DFT results

formula  space group  system  functional  remark  result
Br2 Cl4 Rb2 Ti1  I4/mmm, #139  -  r2SCAN  -  highest Gamma-point phonon wavenumber of the calculated cell 332.8 1/cm; mixing enthalpy with respect to Fm3̄m Rb₂TiBr₆ and Fm3̄m Rb₂TiCl₆ 2.714 meV atom⁻¹
Ta₂O₅ (tantalum(V) oxide)  Cmmm, #65  (100) in-plane biaxial strain of +3.6%  r2SCAN  -  energy relative to the unstrained structure 52.28 meV atom⁻¹; half-trace of the in-plane stress tensor (compression negative) 15.79 GPa
BaLuO6Br  P312  at 3 GPa  r2SCAN+D3(BJ)-ATM  without LO-TO splitting  highest-frequency Γ mode without LO–TO splitting 656 1/cm
Al4NSb3  I-42m  -  r2SCAN  without LO-TO splitting  highest-frequency Γ mode without LO–TO splitting 568 1/cm